Calculated properties

With evGW@r2SCAN, we obtain for tetragonal In₂BAl₂P₅ (space group I4̄m2) a computed bandgap energy of 1.62 eV.